First-principles data

At the DFT (LDA) level, an ultrathin sheet of ZrSeTe [P3m1] (1-layer-thick film) shows a work function of 5.17 eV.
At the BLYP level, a (101) slab of RuNi [P4/mmm] (4.2 Å thick) shows a work function of 4.53 eV.
According to DFT-PBEsol, a film, in (100) orientation, of PdNi (thickness ≈ 13 Å, indexed as {111} in the underlying cubic cell, Au substituted for the outermost Pd) has a theoretical electronic band gap of 0.00 eV.
According to DFT-PBEsol, L12 Ag3Au [Pm-3m] has an electronic density of states near the Fermi level (within about 0.4 eV) of 0.269 states/eV per atom, an arithmetic mean of the Voigt and Reuss shear moduli of 35.68 GPa, an isotropic Young's modulus in the Voigt–Reuss–Hill (VRH) scheme of 98.23 GPa and a mixing energy relative to Au and Ag in the Fm-3m structure of -45.74 meV atom⁻¹.